First-principles data

formula; space group; method; maximum clamped Pockels coefficient r^S [pm/V]; maximum clamped electro-optic figure of merit n³r [pm/V]; clamped n³r/ε in the optimal direction (ε parallel to the applied field) [pm/V]
CsAu(IO3)4; C2, No. 5; at 0 K, r2SCAN; 8.85; 63.2; 8.14